Task: estimate the r2SCAN+rVV10 result for CsKLiBi [R3m].
Answer: energy offset between the first and second valence bands 0.00 eV

Q: What does r²SCAN give for Sr2TiO3F2 [P4/nmm, No. 129]?
A: The energy offset between the first and second valence bands is 0.00 eV.

Q: What does r²SCAN give for LiAcSbH [P3m1]?
A: The energy offset between the first and second valence bands is 0.31 eV.

Task: estimate the r2SCAN+rVV10 result for ErYCBr2 [P3m1, No. 156].
Answer: energy offset between the first and second valence bands 0.00 eV

Q: What does r2SCAN+rVV10 give for Tl2Pb2US6 [C2/m]?
A: The energy offset between the first and second valence bands is 0.05 eV.

Task: estimate the r²SCAN result for BaSrPdO3 [C2/m].
Answer: energy offset between the first and second valence bands 0.04 eV

Task: estimate the r2SCAN+rVV10 result for C4H12BN [P-1].
Answer: energy offset between the first and second valence bands 0.03 eV

Q: What does r2SCAN+rVV10 give for Ba3As2 [I-42d, No. 122]?
A: The energy offset between the first and second valence bands is 0.00 eV.

Task: estimate the r2SCAN+rVV10 result for Sr4OI6 [P63mc, No. 186].
Answer: energy offset between the first and second valence bands 0.01 eV

Task: estimate the r2SCAN+rVV10 result for CsNd2CuS4 [Cmcm, No. 63].
Answer: energy offset between the first and second valence bands 0.00 eV

Task: estimate the r²SCAN result for CaSe2O5 [Pbca].
Answer: energy offset between the first and second valence bands 0.00 eV

Task: estimate the r2SCAN+rVV10 result for C26H18Cl2N2Pd [P-1, No. 2].
Answer: energy offset between the first and second valence bands 0.10 eV

Task: estimate the r2SCAN+rVV10 result for C18H24MgN2O10 [P-1].
Answer: energy offset between the first and second valence bands 0.27 eV

Q: What does r²SCAN give for Ba2CeCu2S5 [C2/m]?
A: The energy offset between the first and second valence bands is 0.00 eV.

Task: estimate the r²SCAN result for AcGeSbO6 [P-31c, No. 163].
Answer: energy offset between the first and second valence bands 0.00 eV

Task: estimate the r2SCAN+rVV10 result for NaCa2ScBr8 [P2/m].
Answer: energy offset between the first and second valence bands 0.02 eV

Task: estimate the r²SCAN result for Cs4La3YO8 [R-3m, No. 166].
Answer: energy offset between the first and second valence bands 0.00 eV

Task: estimate the r2SCAN+rVV10 result for BaSrMgAsP [Cmc21, No. 36].
Answer: energy offset between the first and second valence bands 0.01 eV

Q: What does r2SCAN+rVV10 give for C6H11O5N [P1, No. 1]?
A: The energy offset between the first and second valence bands is 0.27 eV.

Task: estimate the r2SCAN+rVV10 result for K3SrMg2Cl9 [P-3m1, No. 164].
Answer: energy offset between the first and second valence bands 0.00 eV

Q: What does r2SCAN+rVV10 give for PbZrO3 [R-3, No. 148]?
A: The energy offset between the first and second valence bands is 0.81 eV.

Q: What does r2SCAN+rVV10 give for Sr2CaSb2 [P-3m1, No. 164]?
A: The energy offset between the first and second valence bands is 1.15 eV.

Task: estimate the r2SCAN+rVV10 result for BiCdInS4 [Imma, No. 74].
Answer: energy offset between the first and second valence bands 0.00 eV

Q: What does r²SCAN give for Nd2HgO4 [C2/m]?
A: The energy offset between the first and second valence bands is 0.06 eV.

Task: estimate the r2SCAN+rVV10 result for Rb4GeSiSe6 [Cm].
Answer: energy offset between the first and second valence bands 0.07 eV

Q: What does r2SCAN+rVV10 give for Cs3SnPSe7 [P-1]?
A: The energy offset between the first and second valence bands is 0.01 eV.

Q: What does r2SCAN+rVV10 give for Cd(NH3)2S [C2/c, No. 15]?
A: The energy offset between the first and second valence bands is 0.00 eV.

Q: What does r2SCAN+rVV10 give for NaTlHg2Cl8 [P-1, No. 2]?
A: The energy offset between the first and second valence bands is 0.01 eV.

Task: estimate the r2SCAN+rVV10 result for Tl2ThI2Br4 [C2/m, No. 12].
Answer: energy offset between the first and second valence bands 0.03 eV

Q: What does r²SCAN give for half-Heusler NbCoGe?
A: The energy offset between the first and second valence bands is 0.00 eV.

Task: estimate the r²SCAN result for RbAgMoO4 [P21/m].
Answer: energy offset between the first and second valence bands 0.00 eV

Task: estimate the r²SCAN result for BiCd(BF4)F6 [P21/c].
Answer: energy offset between the first and second valence bands 0.00 eV